First-principles data

Pd₅HgAs (P4/mmm) | phonons alone in r2SCAN, at 300 K | mean free path of electrons at 300 K in r2SCAN 16.0 nm
Li₂ZnGe₃ (P3m1) | r²SCAN | volume 17 Å³ per atom
LiBH₃ (C2/m) | GGA-PBEsol | volume 7 Å³ per atom
Zr2Pb2AsS2 (R-3m) | r2SCAN+rVV10 | net magnetic moment 0.0 μB per atom
Ac2PtO2 (I4/mmm) | a calculation of effective masses (r2SCAN on HSE06's structure, without spin-orbit coupling) (remark: or more) | hole mass in the heaviest direction 50 mₑ
AuSiP (R3m) | r2SCAN, of the electrons alone, at long wavelengths | birefringence 0.127 | refractive index 3.537
CsYCdSe₃ (Cmcm) | r²SCAN | formation energy -1.6 eV per atom
Cs2LiAlAs2 (Ibam) | r2SCAN+rVV10, under hydrostatic pressure | bulk modulus under hydrostatic pressure 24 GPa
Na₃Y₂Rh₉O₁₈ (C2/m) | r²SCAN | volume 12 Å³ per atom
CaZnSn (F-43m) | HSE06, of the electrons alone, at long wavelengths | birefringence 0.000 | refractive index 3.950
Li₂RhGe (F-43m) | r²SCAN | density 6.07 g/cm³ | cohesive energy 3.64 eV/atom | states at Fermi level 0.40 per eV per atom
RaPd₂Ge (R-3m) | r²SCAN | density 8.70 g/cm³ | cohesive energy 4.00 eV/atom | states at Fermi level 0.605 per eV per atom
Na₂PbS₂ (P-3m1) | r²SCAN | density 4.32 g/cm³ | energy above competing phases 23 meV/atom | cohesive energy 3.18 eV/atom
BiGaO₃ (Cm) | r²SCAN | density 8.33 g/cm³ | energy above competing phases 28 meV/atom | cohesive energy 4.40 eV/atom
Ba₂YCl₇ (P2₁/c) | r2SCAN+rVV10 | change of the mean refractive index with pressure 16.49 10⁻³ per GPa | largest stress-optic coefficient 3.18 per TPa | largest acousto-optic figure of merit for longitudinal sound 10.6 10⁻¹⁵ s³/kg | largest Brillouin figure n⁷p²/ρv 237.5 10⁻⁹ m² s/kg
LuScAl₂O₆ (Pmc2₁) | DD-r2SCANH with spin-orbit coupling | excess of the least direct gap over the band gap by DD-r2SCANH 0.20 eV
NaLi3Ge2 (Pnma) | r²SCAN | formation energy -0.4 eV per atom
Ba₂CaNbO₅(OH) (Cm) | HSE | calculated least direct gap 5.06 eV
CsZn₄P₃ (P4/mmm) | r²SCAN | share of the lattice thermal conductivity that is tunnelling between modes at 300 K by the Boltzmann equation in r2SCAN 7 % | ratio of the best direction's lattice thermal conductivity to the worst's at 300 K by the Boltzmann equation in r2SCAN 2.43 | share of the heat-carrying phonons' scattering that is by four-phonon collisions at 300 K by the Boltzmann equation in r2SCAN 15 %
NaBaPdH3 (P63/mmc) | r²SCAN (remark: with a line 81% as strong at 1398 cm⁻¹) | frequency of the strongest infrared line 278 cm⁻¹
SrHg2Tl (Fm-3m) | GGA-PBEsol | density 10.87 g/cm³ | states at Fermi level 0.48 per eV per atom
WO3 (P6mm) | r²SCAN (remark: without LO-TO splitting) | highest zone-center phonon frequency 985 cm⁻¹
KNbCl₆ (R3) | r2SCAN+rVV10 | calculated band gap 2.4 eV
Ca₂HgO₂Cl₂ (C2/m) | r2SCAN+rVV10 | calculated band gap 3.9 eV
Rh2Pt (Pnma), element: Pt | PBEsol, harmonic | lowest optical phonon at Γ (negative if imaginary) by PBEsol 90 cm⁻¹ | highest phonon at Γ without the LO shift by PBEsol 228 cm⁻¹ | lowest phonon among the waves that double the cell (negative if imaginary) by PBEsol 53 cm⁻¹ | most imaginary phonon (negative, or 0 if there is none) by PBEsol 0 cm⁻¹ | top of the phonon spectrum by PBEsol 239 cm⁻¹ | mean phonon frequency by PBEsol 161 cm⁻¹
RbSc(SO4)2 (P-3) | r²SCAN | density 2.94 g/cm³ | energy above competing phases -22 meV/atom | cohesive energy 5.00 eV/atom
BaCu₂S₂ (P-3m1) | a learned potential, quasi-harmonic to first order, on a structure that the potential relaxed and DFT didn't | mean linear thermal expansion at 300 K by a learned potential 23.8 10⁻⁶/K | mean Grüneisen parameter at 300 K by a learned potential 2.43 | thermal pressure coefficient at 300 K by a learned potential 4.73 MPa/K | thermal expansion along a at 300 K by a learned potential 31.1 10⁻⁶/K | thermal expansion along b at 300 K by a learned potential 31.1 10⁻⁶/K | thermal expansion along c at 300 K by a learned potential 9.1 10⁻⁶/K
Y2HfO5 (Cmcm) | HSE | net magnetic moment 0.0 μB per atom
La₅AcIn₂ (P4/mmm) | isotropic Eliashberg theory in PBEsol | superconducting temperature by isotropic Eliashberg theory 9.5 K
NaMo₆S₈ (R-3) | r²SCAN | share of sunlight that a flat surface absorbs 62 % | transmittance of daylight through a film 200 nm thick 0.0 % | ratio of the second-greatest to the greatest of the three principal plasma energies 0.81 | reflectance at 555 nm 37 % | plasmonic quality −ε1/ε2 at 555 nm 0.00 | contrast of the reflectance between polarisations at 555 nm 6 points
NaCuP (P6₃/mmc) | r²SCAN | volume 19 Å³ per atom
KMgAs (P4/nmm) | r²SCAN | static dielectric constant 11